- ordered Hf0.5Zr0.5O2 [Pc, #7], Sc_Hf–V_O pair, on the O site with 2 Hf + 1 Zr neighbours at a mean 2.11 Å, net spin 1 μB at charge -2 and 0 μB at charge -3, in a metastable form at charge -2: r²SCAN (remark: the pair isn't bound at some charges; such barriers missed their lab check, and real ones can be far lower) classical capture barrier from the configuration-coordinate curves (electron capture at charge -2) 0.21 eV
- GaSb (F-43m) at 6.25% Be occupancy of the Ga site (1.1×10²¹ Be atoms per cm³), periodic array of neutral dopants, at the undoped r2SCAN+rVV10 lattice, no spin-orbit coupling: TASK on r2SCAN geometries (remark: not checked against measurements) Fermi level below the valence band edge 0.406 eV, Fermi level below the conduction band edge 1.386 eV